formula  space group  functional  result
cesium platinide  No. 194  r2SCAN+rVV10  average volume per atom 36.0 Å3/atom
Ag₂CdSe₄Si  No. 121  r2SCAN+rVV10  net magnetization 0.00 μ_B/atom